First-principles data

orthorhombic FePt2Rh in Cmmm by r2SCAN meta-GGA → mean interband ε2 from 800 to 2500 nm 49
monoclinic AsBa2GeP in P2_1/m by r2SCAN+rVV10 → mean interband ε2 from 800 to 2500 nm 12
tetragonal LaOsSi3 in I4mm by r2SCAN meta-GGA → mean interband ε2 from 800 to 2500 nm 24
orthorhombic AuCu5Pd6 in Cmmm by r2SCAN meta-GGA → mean interband ε2 from 800 to 2500 nm 26
tetragonal CaPdSn3 in I4mm by r2SCAN meta-GGA → mean interband ε2 from 800 to 2500 nm 38
hexagonal Bi3Pt3Sr in P6_3/m by r2SCAN+rVV10 → mean interband ε2 from 800 to 2500 nm 30
orthorhombic Ru6SnTi5 in Immm by r2SCAN meta-GGA → mean interband ε2 from 800 to 2500 nm 19
tetragonal Al4Ge2RhY2 in I4/mmm by r2SCAN meta-GGA → mean interband ε2 from 800 to 2500 nm 22
hexagonal AlC2SnTi4 in P-6m2 by r2SCAN meta-GGA → mean interband ε2 from 800 to 2500 nm 27
tetragonal Ir3MgW2 in P4/mmm by r2SCAN meta-GGA → mean interband ε2 from 800 to 2500 nm 24
tetragonal AlCoFe4 in P4/mmm by r2SCAN meta-GGA → mean interband ε2 from 800 to 2500 nm 36
monoclinic As2CCa2Ru2 in C2/m by r2SCAN meta-GGA → mean interband ε2 from 800 to 2500 nm 16
Sc5Ni4Ge4Si2 in Immm by r2SCAN meta-GGA → mean interband ε2 from 800 to 2500 nm 26
orthorhombic AsNbNi in Pnma by r2SCAN meta-GGA → mean interband ε2 from 800 to 2500 nm 41
tetragonal MgNi4Sn6 in I-42m by r2SCAN meta-GGA → mean interband ε2 from 800 to 2500 nm 49
tetragonal Pt3Si in P4/mbm by r2SCAN meta-GGA → mean interband ε2 from 800 to 2500 nm 42
tetragonal BCGdNi in P4/nmm by r2SCAN meta-GGA → mean interband ε2 from 800 to 2500 nm 20
tetragonal ordered Hf0.5Zr1.5Rh in P4mm by r2SCAN meta-GGA → mean interband ε2 from 800 to 2500 nm 39
AlZr4N2S in P-6m2 by r2SCAN meta-GGA → mean interband ε2 from 800 to 2500 nm 34
tetragonal BaIn2Sn2 in I4/mmm by r2SCAN meta-GGA → mean interband ε2 from 800 to 2500 nm 28
hexagonal Pd5Y3 in P-62m by r2SCAN meta-GGA → mean interband ε2 from 800 to 2500 nm 34
tetragonal AlBa2Sn4Zn3 in P-4m2 by r2SCAN meta-GGA → mean interband ε2 from 800 to 2500 nm 19
La2AgSi3 in Imm2 by r2SCAN meta-GGA → mean interband ε2 from 800 to 2500 nm 26
cubic NiPdV6 in Pm-3 by r2SCAN meta-GGA → mean interband ε2 from 800 to 2500 nm 69
tetragonal IrLa2Rh3Sn4 in P-4m2 by r2SCAN meta-GGA → mean interband ε2 from 800 to 2500 nm 35
orthorhombic ordered SrGa1.5Al2.5 in Ibam by r2SCAN meta-GGA → mean interband ε2 from 800 to 2500 nm 26
Ca2ZnSn2 in C2/m by r2SCAN meta-GGA → mean interband ε2 from 800 to 2500 nm 17
monoclinic Ni2Rh2W in C2/m by r2SCAN meta-GGA → mean interband ε2 from 800 to 2500 nm 61
Pd8Zn2Al in C2/m by r2SCAN meta-GGA → mean interband ε2 from 800 to 2500 nm 41
monoclinic Al4Hf3Ti2 in C2/m by r2SCAN meta-GGA → mean interband ε2 from 800 to 2500 nm 37
tetragonal ordered EuCd0.5Zn0.5 in P4/mmm by r2SCAN meta-GGA → mean interband ε2 from 800 to 2500 nm 35
monoclinic P4ScYZr2 in P2/m by r2SCAN meta-GGA → mean interband ε2 from 800 to 2500 nm 6.9